First-principles data

InPt2Sc (space group Fm-3m) by r²SCAN → pressure coefficient dω/dp of the highest optical phonon 3.0 cm-1/GPa, −∂ln ν/∂ln V for the topmost phonon mode 2.14, smallest Gruneisen parameter of phonon modes at 50 cm-1 and above 2.14, elastic bulk modulus 157 GPa
SnO2 (tin dioxide) (space group Pbcn) by r²SCAN → α_a (300 K) 5.6 ppm/K, b-axis CTE at 300 K 2.7 ppm/K, linear thermal expansion coefficient along the c axis at 300 K 3.7 ppm/K [experiment: SnO2 (P42/mnm): linear thermal expansion coefficient = 4.3 10⁻⁶/K (in the basal plane, 300 to 680 K); SnO2 (rutile, P42/mnm): linear thermal expansion coefficient = 3.7 10⁻⁶/K (along c)]
GaS3Si (space group P-31m) by r2SCAN+rVV10 (remark: without LO-TO splitting) → maximum zone-center phonon frequency (no LO-TO splitting) 591 1/cm
Mo2BC (molybdenum borocarbide) (space group Cmcm) by r²SCAN → F_vib(50 K) 72 meV atom⁻¹, F_vib(100 K) 71 meV atom⁻¹, F_vib(200 K) 63 meV atom⁻¹, F_vib(298 K) 48 meV atom⁻¹, F_vib(600 K) -33 meV atom⁻¹, F_vib(1000 K) -194 meV atom⁻¹
Cu2ZnSiTeS3 (space group Cm) by r²SCAN → average phonon frequency of the Cu atoms 118 1/cm, average phonon frequency of the Zn atoms 136 1/cm, average phonon frequency of the Si atoms 357 1/cm, average phonon frequency of the Te atoms 129 1/cm, average phonon frequency of the S atoms 272 1/cm
NaAs (space group P21/c) by r²SCAN → highest polar LO phonon frequency 233 1/cm
AlN3Sr3 (space group P63/m), at 300 K by r²SCAN → cubic-to-harmonic force ratio in percent at classical thermal displacements 17, 100 × τ_4ph⁻¹/τ_total⁻¹ for heat-carrying modes 8, percentage of κ_lat carried by phonon coherences 4
θ-aluminum oxide (space group C2/m), at 300 K by r²SCAN → a-axis lattice thermal conductivity 28 W m⁻¹ K⁻¹, b-direction phonon thermal conductivity k_ph 51 W m⁻¹ K⁻¹, κ_L,c 34 W m⁻¹ K⁻¹ [experiment: Al2O3 (corundum, R-3c): thermal conductivity = 0.3 W/(cm K) (in the basal plane, 298 K); Al2O3 (sapphire, R-3c): thermal conductivity = 0.4 W/(cm K) (single crystal, along c, 300 K)]